DFT results

Compound  Case  Method  Remark  Result
dangling bond on Si bonded to two C and one O, near the interface between SiO₂ and the underlying 3C-SiC(001)  0.8 Å into the 3C-SiC from interface 2, total charge 0, reaction: Si• + H2 → Si-H + H  RPBE + transition-state theory with a kT/h prefactor  one path at one site in one model; the same calculation in HSE06 missed its lab check  order of magnitude, log10(k/s⁻¹), of the forward rate with zero-point vibrational energy correction at 125 °C -6.0; order of magnitude, log10(k/s⁻¹), of the forward rate with zero-point vibrational energy correction at 400 °C 1.9
an N dangling bond (backed by two Ga and one Al) near the interface of Si3N4 on the polar faces of Al0.25Ga0.75N  0.8 Å into the Al0.25Ga0.75N from interface 2, the N face, (000-1), of Al0.25Ga0.75N against Si3N4, total charge 0, reaction: N-H + H′2 → N-H′ + HH′  HSE06 + transition-state theory with a kT/h prefactor  one path at one site in one model; more than one step, with one saddle converged; not checked against measurements  order of magnitude, log10(k/s⁻¹), of the forward rate with zero-point vibrational energy correction at 125 °C -9.4; order of magnitude, log10(k/s⁻¹), of the forward rate with zero-point vibrational energy correction at 400 °C -0.1; log10 of the reverse-reaction rate per second with zero-point vibrational energy correction, 125 °C -9.4; log10 of the reverse-reaction rate per second with zero-point vibrational energy correction, 400 °C -0.1